Relaxed structures from a DFT study of W substituting for Al at the Σ5 (310)[001] symmetric tilt grain boundary in θ-CuAl2

They can include metastable forms and reference structures, such as a clean host or a free molecule. Learned potentials proposed many of the starting structures, and made any amorphous part.

A periodic cell (Al111Cu56W), relaxed in r2SCAN with the first 28 atoms held:
168
Lattice="9.5995 0 0 -2.3999 9.4891 0 0 0 26.7024" pbc="T T T"
Cu 1.197 1.057 0
Cu 3.603 1.057 0
Cu 5.996 1.057 0
Cu 8.403 1.057 0
Al 0 3.394 0
Al 4.8 3.394 0
Al 2.4 5.23 0
Al 7.2 5.23 0
Al 0 6.384 0
Al 4.8 6.384 0
Al 2.4 8.301 0
Al 7.2 8.301 0
Al 0 8.804 1.514
Al 4.8 8.804 1.514
Al 2.4 2.554 1.641
Al 7.2 2.554 1.641
Cu -1.173 4.744 1.987
Cu 1.174 4.744 1.987
Cu 3.627 4.744 1.987
Cu 5.973 4.744 1.987
Cu -1.173 4.744 24.716
Cu 1.174 4.744 24.716
Cu 3.627 4.744 24.716
Cu 5.973 4.744 24.716
Al 2.4 2.554 25.062
Al 7.2 2.554 25.062
Al 0 8.804 25.188
Al 4.8 8.804 25.188
Al 0 0.725 2.245
Al 4.8 0.733 2.25
Al 2.395 6.946 2.276
Al 7.202 6.943 2.276
Al -0.006 3.108 3.515
Al 4.794 3.119 3.528
Al -0.002 6.297 3.632
Al 4.799 6.301 3.615
Cu -1.198 8.558 3.793
Cu 1.192 8.561 3.795
Cu 3.601 8.556 3.785
Cu 5.993 8.558 3.786
Al 2.397 1.304 4.08
Al 7.194 1.305 4.076
Al 2.392 4.485 4.219
Al 7.2 4.489 4.213
Al 2.369 6.925 5.376
Al 7.203 6.922 5.376
Al -0.008 0.591 5.456
Al 4.795 0.588 5.459
Cu 1.187 2.822 5.741
Cu 5.989 2.827 5.749
Cu 8.391 2.827 5.737
Cu 3.586 2.821 5.756
Al -0.015 5.075 6.031
Al 4.78 5.063 5.998
Al 4.787 8.268 6.043
Al -0.014 8.249 6.067
Al 2.381 1.167 7.309
Al 7.177 1.177 7.285
Al 2.388 4.386 7.367
Al 7.175 4.402 7.35
Cu 3.566 6.629 7.576
Cu 5.985 6.636 7.581
Cu -1.228 6.634 7.679
Cu 1.182 6.621 7.678
Al 2.369 8.864 7.855
Al 7.179 8.879 7.851
Al -0.011 2.526 7.977
Al 4.767 2.561 8.004
Al -0.029 4.956 9.182
Al 4.77 5.043 9.178
Al 4.769 8.18 9.191
Al -0.027 8.115 9.342
Cu 5.962 0.898 9.518
Cu 8.369 0.903 9.528
Cu 1.174 0.841 9.585
Cu 3.575 0.838 9.573
Al 2.362 3.094 9.741
Al 7.177 3.127 9.712
Al 2.417 6.327 9.911
Al 7.121 6.32 9.913
Al -0.04 2.453 11.046
Al 4.776 2.443 11.121
Al 2.426 8.689 11.146
Al 7.106 8.686 11.155
Cu 3.52 4.601 11.325
Cu 6.014 4.585 11.334
Cu 1.177 4.656 11.401
Cu 8.358 4.651 11.398
W 4.772 6.999 11.495
Al 7.159 0.58 11.799
Al -0.034 6.864 11.763
Al 2.387 0.656 11.854
Al 2.374 6.146 13.209
Al 7.156 6.155 13.217
Al 4.766 4.841 13.304
Al 4.779 1.131 13.378
Al -0.049 1.166 13.379
Al 2.582 3.165 13.375
Al 6.941 3.16 13.397
Al -0.045 3.933 13.357
Cu -1.225 8.445 13.376
Cu 1.165 8.411 13.373
Cu 3.568 8.432 13.395
Cu 5.968 8.459 13.403
Al 2.386 0.705 14.869
Al 7.151 0.732 14.881
Al -0.033 6.936 15.004
Al 4.767 6.985 15.041
Cu 1.185 4.749 15.271
Cu 3.537 4.748 15.335
Cu 5.994 4.773 15.347
Cu 8.341 4.77 15.281
Al 4.78 2.567 15.573
Al 2.371 8.768 15.614
Al 7.167 8.775 15.617
Al -0.04 2.549 15.674
Al 2.373 3.194 16.939
Al 2.36 6.356 16.862
Al 7.181 6.372 16.873
Al 7.16 3.21 16.955
Cu 1.185 0.937 17.139
Cu 3.573 0.939 17.142
Cu 5.97 0.943 17.151
Cu 8.362 0.945 17.154
Al -0.024 8.193 17.436
Al -0.036 4.998 17.541
Al 4.774 8.22 17.474
Al 4.77 4.992 17.567
Al -0.015 2.568 18.728
Al 4.784 2.563 18.729
Al 2.363 8.902 18.826
Al 7.184 8.904 18.82
Cu -1.219 6.664 19.085
Cu 1.176 6.654 19.08
Cu 3.575 6.664 19.079
Cu 5.975 6.664 19.084
Al 2.382 4.41 19.336
Al 7.188 4.418 19.346
Al 2.383 1.203 19.406
Al 7.18 1.209 19.408
Al -0.011 8.294 20.648
Al 4.786 8.293 20.648
Al -0.015 5.086 20.698
Al 4.781 5.083 20.692
Cu 1.194 2.842 20.963
Cu 3.59 2.836 20.962
Cu 5.993 2.84 20.967
Cu 8.389 2.838 20.964
Al -0.002 0.604 21.24
Al 4.792 0.6 21.243
Al 2.384 6.941 21.319
Al 7.189 6.941 21.321
Al 2.398 4.502 22.485
Al 7.197 4.503 22.486
Al 2.397 1.311 22.622
Al 7.195 1.31 22.62
Cu -1.197 8.566 22.911
Cu 1.193 8.565 22.914
Cu 3.602 8.562 22.91
Cu 5.992 8.566 22.911
Al -0.001 6.303 23.081
Al 4.798 6.303 23.08
Al -0.002 3.12 23.179
Al 4.796 3.118 23.182
Al 2.397 6.947 24.426
Al 7.196 6.95 24.424
Al 0.001 0.73 24.455
Al 4.799 0.728 24.455

A periodic cell (Al111Cu56W), relaxed in r2SCAN with the first 28 atoms held:
168
Lattice="9.5995 0 0 -2.3999 9.4891 0 0 0 26.7024" pbc="T T T"
Cu 1.197 1.057 0
Cu 3.603 1.057 0
Cu 5.996 1.057 0
Cu 8.403 1.057 0
Al 0 3.394 0
Al 4.8 3.394 0
Al 2.4 5.23 0
Al 7.2 5.23 0
Al 0 6.384 0
Al 4.8 6.384 0
Al 2.4 8.301 0
Al 7.2 8.301 0
Al 0 8.804 1.514
Al 4.8 8.804 1.514
Al 2.4 2.554 1.641
Al 7.2 2.554 1.641
Cu -1.173 4.744 1.987
Cu 1.174 4.744 1.987
Cu 3.627 4.744 1.987
Cu 5.973 4.744 1.987
Cu -1.173 4.744 24.716
Cu 1.174 4.744 24.716
Cu 3.627 4.744 24.716
Cu 5.973 4.744 24.716
Al 2.4 2.554 25.062
Al 7.2 2.554 25.062
Al 0 8.804 25.188
Al 4.8 8.804 25.188
Al 0.002 0.732 2.243
Al 4.797 0.73 2.244
Al 7.197 6.946 2.272
Al 2.4 6.95 2.271
Al -0.002 3.114 3.514
Al 4.794 3.115 3.519
Al -0.002 6.302 3.619
Al 4.796 6.305 3.611
Cu -1.2 8.562 3.785
Cu 1.192 8.564 3.788
Cu 3.599 8.564 3.787
Cu 5.99 8.564 3.784
Al 2.399 1.308 4.07
Al 7.194 1.306 4.075
Al 2.399 4.495 4.212
Al 7.196 4.492 4.213
Al 2.383 6.935 5.368
Al 7.184 6.94 5.368
Al -0.006 0.596 5.452
Al 4.791 0.592 5.466
Cu 1.192 2.828 5.723
Cu 3.589 2.828 5.736
Cu 5.991 2.83 5.737
Cu 8.39 2.825 5.725
Al -0.016 5.077 5.994
Al 4.782 5.079 5.994
Al -0.014 8.294 6.046
Al 4.784 8.298 6.04
Al 2.387 1.199 7.295
Al 7.181 1.198 7.3
Al 2.37 4.424 7.317
Al 7.192 4.417 7.322
Cu -1.223 6.66 7.603
Cu 1.177 6.662 7.607
Cu 3.575 6.671 7.593
Cu 5.974 6.665 7.589
Al 2.375 8.9 7.895
Al 7.176 8.888 7.868
Al -0.017 2.545 7.961
Al 4.785 2.543 7.976
Al -0.025 4.997 9.112
Al 4.77 5.016 9.094
Al -0.027 8.175 9.261
Al 4.775 8.167 9.274
Cu 1.171 0.912 9.543
Cu 8.381 0.909 9.546
Cu 3.562 0.929 9.571
Cu 5.986 0.924 9.575
Al 2.349 3.183 9.686
Al 7.201 3.182 9.684
Al 2.375 6.383 9.816
Al 7.171 6.363 9.805
Al 4.771 2.559 11.005
Al -0.027 2.522 11.107
Al 7.17 8.715 11.085
Al 2.375 8.759 11.099
Cu 1.202 4.724 11.338
Cu 8.348 4.726 11.335
Cu 3.545 4.756 11.295
Cu 6 4.753 11.296
Al -0.005 6.914 11.688
Al 4.764 6.892 11.735
Al 2.32 0.57 11.803
Al 7.226 0.572 11.803
Al 2.473 5.985 13.35
Al -0.024 1.131 13.354
Al 4.767 1.196 13.353
Al 2.297 3.046 13.377
Al 7.25 3.043 13.359
W 4.771 3.813 13.351
Al -0.027 4.377 13.353
Al 7.064 5.96 13.352
Cu -1.243 8.333 13.353
Cu 1.178 8.422 13.352
Cu 3.563 8.434 13.353
Cu 5.99 8.363 13.352
Al 2.317 0.567 14.905
Al 7.224 0.569 14.904
Al -0.007 6.913 15.018
Al 4.763 6.889 14.967
Cu 1.197 4.724 15.369
Cu 8.344 4.726 15.371
Cu 3.542 4.756 15.405
Cu 5.997 4.752 15.41
Al -0.03 2.522 15.602
Al 7.17 8.72 15.619
Al 2.367 8.761 15.608
Al 4.771 2.561 15.699
Al 2.37 6.378 16.889
Al 7.169 6.365 16.899
Al 2.343 3.182 17.02
Al 7.197 3.18 17.023
Cu 3.559 0.93 17.135
Cu 5.982 0.922 17.13
Cu 1.167 0.913 17.16
Cu 8.376 0.908 17.162
Al -0.027 8.179 17.448
Al 4.776 8.168 17.431
Al -0.03 4.997 17.595
Al 4.765 5.014 17.611
Al -0.023 2.543 18.743
Al 4.784 2.542 18.728
Al 2.372 8.9 18.815
Al 7.175 8.888 18.837
Cu -1.225 6.66 19.102
Cu 1.175 6.661 19.098
Cu 3.572 6.671 19.109
Cu 5.972 6.665 19.115
Al 2.38 1.197 19.408
Al 7.174 1.195 19.407
Al 2.368 4.423 19.383
Al 7.19 4.419 19.384
Al -0.021 5.075 20.709
Al 4.777 5.079 20.711
Al -0.014 8.296 20.656
Al 4.782 8.295 20.666
Cu 1.189 2.83 20.979
Cu 3.585 2.827 20.965
Cu 5.987 2.83 20.969
Cu 8.385 2.824 20.979
Al 4.792 0.592 21.238
Al -0.009 0.596 21.251
Al 2.381 6.934 21.336
Al 7.184 6.941 21.335
Al 2.397 4.495 22.491
Al 7.195 4.495 22.49
Al 2.393 1.305 22.631
Al 7.187 1.302 22.628
Cu -1.199 8.56 22.917
Cu 1.193 8.565 22.917
Cu 3.599 8.561 22.917
Cu 5.991 8.563 22.923
Al 0.001 6.302 23.085
Al 4.799 6.304 23.091
Al -0.005 3.117 23.189
Al 4.793 3.117 23.184
Al 2.398 6.947 24.432
Al 7.197 6.946 24.432
Al 0.005 0.731 24.458
Al 4.801 0.731 24.458

A slab (Al111Cu56W), relaxed in r2SCAN with the first 28 atoms held:
168
Lattice="9.5995 0 0 -2.3999 9.4891 0 0 0 38.23" pbc="T T F"
Cu -1.171 4.779 16.171
Cu 1.175 4.779 16.171
Cu 3.628 4.779 16.171
Cu 5.974 4.779 16.171
Al 2.402 2.585 16.505
Al 7.201 2.585 16.505
Al 0.002 8.845 16.641
Al 4.801 8.845 16.641
Al 0.002 6.408 18.136
Al 4.801 6.408 18.136
Cu 1.198 1.093 18.152
Cu 3.605 1.093 18.152
Cu 5.998 1.093 18.152
Cu 8.405 1.093 18.152
Al 0.002 3.423 18.158
Al 4.801 3.423 18.158
Al 2.402 5.254 18.166
Al 7.201 5.254 18.166
Al 2.402 8.339 18.163
Al 7.201 8.339 18.163
Al 0.002 8.835 19.67
Al 4.801 8.835 19.67
Al 2.402 2.576 19.808
Al 7.201 2.576 19.808
Cu -1.171 4.767 20.154
Cu 1.176 4.767 20.154
Cu 3.628 4.767 20.154
Cu 5.975 4.767 20.154
Al 2.415 0.147 6.52
Al 7.216 0.146 6.519
Al 0.016 6.92 6.593
Al 4.817 6.92 6.593
Cu -1.173 4.752 6.792
Cu 1.207 4.752 6.791
Cu 3.626 4.753 6.794
Cu 6.007 4.752 6.79
Al 2.417 8.768 7.142
Al 7.216 8.766 7.144
Al 0.016 2.619 7.184
Al 4.814 2.62 7.184
Al 7.213 3.218 8.348
Al 2.417 6.346 8.288
Al 7.217 6.344 8.288
Al 2.413 3.218 8.351
Cu 1.218 0.982 8.631
Cu 3.608 0.982 8.63
Cu 6.018 0.983 8.63
Cu 8.408 0.983 8.63
Al 0.02 5.068 9.023
Al 4.821 5.068 9.023
Al 0.014 8.251 8.978
Al 4.814 8.252 8.978
Al 0.008 2.608 10.168
Al 4.806 2.607 10.168
Al 2.414 8.933 10.277
Al 7.213 8.934 10.279
Cu -1.187 6.7 10.548
Cu 1.22 6.701 10.548
Cu 3.613 6.7 10.548
Cu 6.02 6.701 10.548
Al 2.414 4.453 10.761
Al 7.214 4.454 10.759
Al 2.41 1.228 10.883
Al 7.208 1.228 10.882
Al 0.01 5.129 12.143
Al 4.81 5.129 12.143
Al 0.01 8.325 12.117
Al 4.81 8.326 12.116
Cu 1.207 2.887 12.401
Cu 3.604 2.888 12.405
Cu 6.007 2.888 12.4
Cu 8.403 2.888 12.404
Al 0.004 0.64 12.692
Al 4.804 0.639 12.688
Al 2.413 6.975 12.779
Al 7.213 6.976 12.779
Al 2.4 4.541 13.943
Al 7.201 4.541 13.943
Al 2.404 1.351 14.064
Al 7.203 1.351 14.064
Cu -1.193 8.604 14.37
Cu 1.202 8.601 14.37
Cu 3.606 8.603 14.369
Cu 6.001 8.601 14.369
Al 0.002 6.34 14.539
Al 4.804 6.34 14.54
Al 0.003 3.155 14.628
Al 4.805 3.157 14.627
Al -0.001 0.772 15.909
Al 4.801 0.773 15.907
Al 2.403 6.984 15.893
Al 7.202 6.985 15.893
Al -0.001 0.755 20.408
Al 4.803 0.757 20.402
Al 2.401 6.971 20.435
Al 7.203 6.976 20.43
Al 0 3.139 21.686
Al 4.804 3.141 21.685
Al 0 6.331 21.779
Al 4.804 6.328 21.772
Cu 3.606 8.591 21.947
Cu -1.194 8.588 21.955
Cu 1.199 8.593 21.95
Cu 5.996 8.587 21.956
Al 2.397 1.334 22.242
Al 7.201 1.333 22.243
Al 2.397 4.521 22.376
Al 7.197 4.526 22.386
Al 2.401 6.965 23.527
Al 7.206 6.957 23.549
Al 0.004 0.612 23.642
Al 4.801 0.618 23.63
Cu 1.198 2.857 23.907
Cu 3.6 2.854 23.895
Cu 6.003 2.85 23.904
Cu 8.396 2.855 23.908
Al 4.804 5.103 24.148
Al -0.011 5.107 24.161
Al -0.007 8.325 24.21
Al 4.805 8.325 24.211
Al 2.401 1.226 25.469
Al 7.202 1.216 25.475
Al 7.197 4.419 25.544
Al 2.4 4.462 25.477
Cu 3.604 6.689 25.741
Cu -1.198 6.684 25.8
Cu 1.193 6.704 25.757
Cu 5.994 6.666 25.772
Al 0.002 2.56 26.144
Al 4.794 2.556 26.129
Al 2.408 8.92 26.067
Al 7.191 8.908 26.081
Al -0.016 5.021 27.287
Al 4.799 5.023 27.265
Al 4.789 8.2 27.431
Al 0.017 8.173 27.469
Cu 1.214 0.933 27.749
Cu 3.596 0.946 27.736
Cu 8.388 0.947 27.729
Cu 6.011 0.959 27.727
Al 2.394 3.227 27.83
Al 7.191 3.205 27.922
Al 7.176 6.324 27.995
Al 2.405 6.363 27.952
Al 4.835 2.542 29.214
Al -0.038 2.567 29.179
Al 2.508 8.722 29.179
Al 7.109 8.713 29.171
Cu 3.605 4.777 29.445
Cu 5.971 4.731 29.541
Cu 1.188 4.781 29.461
Cu 8.377 4.736 29.567
Al 2.411 0.12 29.898
Al 0.001 6.861 29.897
Al 4.739 6.972 29.883
Al 7.192 0.797 30.108
W 2.393 2.613 30.485
Al 7.105 6.31 31.032
Al 2.451 6.031 31.242
Al 7.181 3.274 31.287
Cu 3.564 8.518 31.431
Cu 6.023 8.553 31.401
Al 0.32 1.097 31.525
Cu 1.255 8.174 31.513
Cu -1.222 8.276 31.532
Al 4.419 1.054 31.565
Al 0.225 3.837 31.599
Al 4.545 3.848 31.619

A slab (Al111Cu56W), relaxed in r2SCAN with the first 28 atoms held:
168
Lattice="9.5995 0 0 -2.3999 9.4891 0 0 0 38.23" pbc="T T F"
Cu -1.171 4.779 16.171
Cu 1.175 4.779 16.171
Cu 3.628 4.779 16.171
Cu 5.974 4.779 16.171
Al 2.402 2.585 16.505
Al 7.201 2.585 16.505
Al 0.002 8.845 16.641
Al 4.801 8.845 16.641
Al 0.002 6.408 18.136
Al 4.801 6.408 18.136
Cu 1.198 1.093 18.152
Cu 3.605 1.093 18.152
Cu 5.998 1.093 18.152
Cu 8.405 1.093 18.152
Al 0.002 3.423 18.158
Al 4.801 3.423 18.158
Al 2.402 5.254 18.166
Al 7.201 5.254 18.166
Al 2.402 8.339 18.163
Al 7.201 8.339 18.163
Al 0.002 8.835 19.67
Al 4.801 8.835 19.67
Al 2.402 2.576 19.808
Al 7.201 2.576 19.808
Cu -1.171 4.767 20.154
Cu 1.176 4.767 20.154
Cu 3.628 4.767 20.154
Cu 5.975 4.767 20.154
Al 2.414 0.142 6.519
Al 7.215 0.14 6.517
Al 0.014 6.916 6.59
Al 4.815 6.916 6.59
Cu -1.175 4.749 6.791
Cu 1.205 4.749 6.79
Cu 3.625 4.75 6.794
Cu 6.005 4.749 6.789
Al 2.416 8.764 7.137
Al 7.215 8.762 7.14
Al 0.014 2.617 7.183
Al 4.812 2.618 7.184
Al 7.212 3.215 8.348
Al 2.415 6.344 8.287
Al 7.216 6.341 8.287
Al 2.411 3.215 8.351
Cu 1.216 0.978 8.629
Cu 3.607 0.979 8.627
Cu 6.016 0.98 8.627
Cu 8.407 0.979 8.627
Al 0.019 5.066 9.021
Al 4.819 5.066 9.022
Al 0.013 8.247 8.976
Al 4.813 8.248 8.976
Al 0.007 2.605 10.166
Al 4.805 2.604 10.166
Al 2.413 8.931 10.275
Al 7.211 8.931 10.277
Cu -1.188 6.698 10.548
Cu 1.219 6.698 10.548
Cu 3.612 6.697 10.547
Cu 6.018 6.698 10.547
Al 2.413 4.451 10.761
Al 7.213 4.451 10.758
Al 2.409 1.226 10.881
Al 7.208 1.226 10.879
Al 0.009 5.128 12.144
Al 4.809 5.127 12.142
Al 0.01 8.323 12.116
Al 4.809 8.325 12.114
Cu 1.206 2.885 12.4
Cu 3.604 2.885 12.405
Cu 6.007 2.886 12.398
Cu 8.403 2.886 12.403
Al 0.004 0.638 12.691
Al 4.804 0.637 12.687
Al 2.413 6.974 12.778
Al 7.212 6.974 12.778
Al 2.4 4.54 13.943
Al 7.2 4.54 13.942
Al 2.403 1.35 14.064
Al 7.203 1.351 14.064
Cu -1.193 8.602 14.37
Cu 1.201 8.599 14.369
Cu 3.606 8.602 14.368
Cu 6 8.6 14.367
Al 0.002 6.339 14.54
Al 4.803 6.339 14.541
Al 0.004 3.155 14.627
Al 4.804 3.156 14.627
Al -0.002 0.771 15.909
Al 4.8 0.771 15.907
Al 2.403 6.984 15.894
Al 7.201 6.985 15.893
Al -0.003 0.759 20.409
Al 4.804 0.76 20.403
Al 2.405 6.97 20.433
Al 7.198 6.974 20.429
Al 0.004 3.145 21.691
Al 4.802 3.143 21.688
Al 0.001 6.332 21.777
Al 4.802 6.326 21.781
Cu -1.196 8.585 21.943
Cu 1.201 8.59 21.94
Cu 3.607 8.593 21.95
Cu 5.994 8.587 21.957
Al 7.202 1.339 22.237
Al 2.397 1.334 22.253
Al 2.399 4.527 22.379
Al 7.197 4.526 22.386
Al 2.413 6.966 23.53
Al 7.195 6.956 23.549
Al 0.004 0.615 23.629
Al 4.802 0.627 23.616
Cu 1.2 2.866 23.919
Cu 3.601 2.87 23.908
Cu 6.005 2.859 23.906
Cu 8.395 2.855 23.909
Al -0.006 5.101 24.161
Al 4.802 5.117 24.169
Al -0.004 8.299 24.186
Al 4.803 8.328 24.223
Al 2.408 1.205 25.416
Al 7.199 1.236 25.495
Al 2.405 4.438 25.553
Al 7.197 4.425 25.553
Cu 1.199 6.69 25.748
Cu -1.197 6.679 25.785
Cu 3.602 6.695 25.769
Cu 5.996 6.68 25.798
Al 2.433 8.923 26.04
Al 0.005 2.584 26.15
Al 4.795 2.589 26.137
Al 7.168 8.91 26.05
Al -0.019 5.035 27.295
Al 4.805 5.039 27.294
Al 0.016 8.213 27.429
Al 4.792 8.231 27.468
Cu 1.201 0.923 27.632
Cu 3.613 0.939 27.629
Cu 6.007 1.006 27.756
Cu 8.393 0.987 27.753
Al 2.403 3.158 27.95
Al 7.192 3.227 27.97
Al 2.393 6.411 27.975
Al 7.194 6.382 28.015
Al 2.444 8.806 29.198
Al 7.176 8.804 29.194
Al 0.036 2.53 29.279
Al 4.761 2.523 29.312
Cu 1.182 4.789 29.448
Cu 3.61 4.813 29.461
Cu 5.976 4.775 29.56
Cu 8.383 4.759 29.57
Al 0.01 6.937 29.821
Al 2.409 0.475 29.859
Al 4.73 7.033 29.939
Al 7.197 0.854 30.119
W 2.399 2.905 30.832
Al 7.144 6.38 31.035
Al 7.195 3.333 31.325
Al 2.401 6.021 31.275
Cu 1.258 8.258 31.404
Cu -1.187 8.4 31.421
Cu 3.559 8.608 31.445
Cu 6.049 8.645 31.42
Al 4.321 1.143 31.721
Al 0.4 1.217 31.694
Al 0.142 3.996 31.668
Al 4.652 3.98 31.692

A slab (Al111Cu56W), relaxed in r2SCAN with the first 28 atoms held:
168
Lattice="9.5995 0 0 -2.3999 9.4891 0 0 0 38.23" pbc="T T F"
Cu -1.171 4.779 16.171
Cu 1.175 4.779 16.171
Cu 3.628 4.779 16.171
Cu 5.974 4.779 16.171
Al 2.402 2.585 16.505
Al 7.201 2.585 16.505
Al 0.002 8.845 16.641
Al 4.801 8.845 16.641
Al 0.002 6.408 18.136
Al 4.801 6.408 18.136
Cu 1.198 1.093 18.152
Cu 3.605 1.093 18.152
Cu 5.998 1.093 18.152
Cu 8.405 1.093 18.152
Al 0.002 3.423 18.158
Al 4.801 3.423 18.158
Al 2.402 5.254 18.166
Al 7.201 5.254 18.166
Al 2.402 8.339 18.163
Al 7.201 8.339 18.163
Al 0.002 8.835 19.67
Al 4.801 8.835 19.67
Al 2.402 2.576 19.808
Al 7.201 2.576 19.808
Cu -1.171 4.767 20.154
Cu 1.176 4.767 20.154
Cu 3.628 4.767 20.154
Cu 5.975 4.767 20.154
Al 2.411 0.141 6.518
Al 7.211 0.142 6.519
Al 0.009 6.917 6.591
Al 4.808 6.917 6.591
Cu -1.179 4.749 6.792
Cu 1.202 4.75 6.789
Cu 3.621 4.749 6.792
Cu 6.001 4.75 6.79
Al 2.413 8.762 7.141
Al 7.211 8.762 7.14
Al 0.01 2.618 7.184
Al 4.81 2.618 7.184
Al 2.408 3.214 8.348
Al 7.208 3.215 8.348
Al 2.412 6.342 8.288
Al 7.212 6.342 8.288
Cu 1.213 0.979 8.627
Cu 3.604 0.979 8.627
Cu 6.013 0.979 8.628
Cu 8.404 0.979 8.628
Al 0.015 5.065 9.022
Al 4.815 5.065 9.022
Al 0.01 8.247 8.977
Al 4.81 8.248 8.977
Al 0.004 2.603 10.167
Al 4.803 2.604 10.166
Al 2.409 8.93 10.275
Al 7.209 8.931 10.276
Cu -1.191 6.697 10.548
Cu 1.216 6.698 10.548
Cu 3.609 6.697 10.547
Cu 6.015 6.698 10.548
Al 2.41 4.451 10.759
Al 7.21 4.451 10.759
Al 2.405 1.226 10.879
Al 7.205 1.226 10.88
Al 0.006 5.127 12.144
Al 4.806 5.128 12.145
Al 0.007 8.324 12.115
Al 4.807 8.324 12.115
Cu 1.204 2.885 12.399
Cu 3.601 2.886 12.403
Cu 6.004 2.886 12.399
Cu 8.401 2.885 12.403
Al 0.003 0.638 12.689
Al 4.801 0.638 12.688
Al 2.41 6.974 12.778
Al 7.21 6.975 12.779
Al 2.399 4.539 13.942
Al 7.199 4.539 13.943
Al 2.401 1.351 14.064
Al 7.2 1.351 14.064
Cu -1.195 8.602 14.37
Cu 1.2 8.601 14.367
Cu 3.604 8.602 14.369
Cu 6 8.601 14.369
Al 0.001 6.338 14.539
Al 4.801 6.339 14.541
Al 0.002 3.156 14.626
Al 4.803 3.157 14.627
Al 0 0.773 15.909
Al 4.799 0.772 15.908
Al 2.4 6.984 15.892
Al 7.201 6.983 15.893
Al 0.002 0.761 20.408
Al 4.798 0.76 20.406
Al 2.399 6.973 20.43
Al 7.205 6.976 20.434
Al 0.003 3.143 21.689
Al 4.804 3.144 21.688
Al 0.003 6.328 21.78
Al 4.8 6.325 21.783
Cu 3.605 8.586 21.941
Cu -1.192 8.592 21.958
Cu 1.2 8.589 21.953
Cu 5.996 8.591 21.95
Al 2.403 1.339 22.241
Al 7.2 1.337 22.25
Al 2.402 4.526 22.382
Al 7.197 4.535 22.386
Al 2.403 6.96 23.546
Al 0.003 0.639 23.618
Al 4.805 0.624 23.624
Al 7.209 6.975 23.552
Cu 1.21 2.871 23.906
Cu 3.603 2.861 23.908
Cu 6.003 2.869 23.911
Cu 8.398 2.88 23.905
Al 0 5.116 24.18
Al 4.799 5.109 24.176
Al 0.01 8.315 24.218
Al 4.794 8.328 24.205
Al 2.418 1.226 25.466
Al 7.199 1.228 25.455
Al 2.416 4.399 25.591
Al 7.193 4.403 25.607
Cu -1.195 6.689 25.802
Cu 1.203 6.668 25.797
Cu 3.601 6.687 25.768
Cu 6.005 6.704 25.768
Al 2.398 8.915 26.031
Al 7.216 8.94 26.04
Al 0.008 2.595 26.126
Al 4.808 2.561 26.164
Al -0.009 5.017 27.3
Al 4.804 5.021 27.256
Al 4.806 8.252 27.392
Al 0.013 8.22 27.467
Cu 3.623 0.919 27.71
Cu 6.002 0.938 27.706
Cu 1.224 0.974 27.685
Cu 8.4 0.993 27.674
Al 2.569 3.128 28.018
Al 7.047 3.147 28.048
Al 2.4 6.441 28.018
Al 7.195 6.433 28.009
Al 0.005 2.598 29.147
Al 7.192 8.865 29.186
Al 2.434 8.85 29.307
Cu 3.616 4.817 29.441
Cu -1.21 4.795 29.541
Cu 1.201 4.775 29.499
Cu 5.978 4.841 29.458
W 4.815 2.306 29.771
Al 4.768 7.03 29.815
Al 0.013 6.924 29.941
Al 2.479 0.637 30.003
Al 7.15 0.744 30.017
Al 2.517 3.185 31.002
Al 7.068 3.274 31.069
Al 7.109 6.329 31.176
Al 2.431 6.098 31.272
Cu -1.208 8.499 31.397
Cu 5.998 8.581 31.372
Al 0.04 1.202 31.547
Al 0.019 3.904 31.621
Cu 1.215 8.258 31.57
Cu 3.616 8.311 31.565
Al 4.785 4.625 31.679
Al 4.77 0.879 31.827
